DFT results

When an AuIn2 contact on InGaAs2 (001) is calculated with DFT (r2SCAN), the energy per unit interface area is 1.04 J/m2.

We ran r²SCAN+rVV10 on P6_3/mmc Ti2AlN (10-10) grown on P6_3/mmc Ti2GaC (10-10) and found that its work per unit area to separate the interface into two free surfaces is 4.43 J/m2, its minimum interfacial distance is 2.07 Å and its contact potential difference Φ(Ti2AlN) − Φ(Ti2GaC) is -0.04 eV.

We ran r²SCAN+rVV10 with HSE06 band edges on a Fm-3m Th (110)/I-42d AgAlS2 (101) stack (remark: this method failed a lab check: a barrier's change between two metals on one substrate) and found that its electron Schottky barrier is 0.75 eV and its hole Schottky barrier is 2.44 eV.

We ran r²SCAN with HSE06 band edges on crystalline CuIr on an Al2O3 substrate, with 4.5 O/nm² at the interface (remark: a learned potential made the glass; doubtful) and found that its hole Schottky barrier is 2.432 eV.

We ran r²SCAN+rVV10 on Fm-3m PrH2(111) on Fd-3m YRh2(111) and found that its work per unit area to separate the interface into two free surfaces is 2.07 J/m2, its minimum interfacial distance is 1.69 Å and its contact potential difference Φ(PrH2) − Φ(YRh2) is -0.58 eV.

We ran r²SCAN+rVV10 with HSE06 band edges on P63/mmc Pt2Si3(10-10) on Fm-3m MgS(100) (remark: this method failed a lab check: a barrier's change between two metals on one substrate) and found that its electron Schottky barrier is 1.56 eV and its hole Schottky barrier is 2.27 eV.

We ran r²SCAN+rVV10 on Sr (111) on top of TaN-terminated Ta2N (11−21) and found that its reversible work per unit area to separate the interface into two free surfaces is 1.75 J/m2, its equilibrium contact angle is 0 ° and its interfacial spacing d is 2.71 Å.

We ran r²SCAN+rVV10 with HSE06 band edges on an I4_1/amd YSi2 (001)/C2/m As2Te3 (100) stack (remark: this method failed a lab check: a barrier's change between two metals on one substrate) and found that its electron Schottky barrier is 0.15 eV and its hole Schottky barrier is 0.52 eV.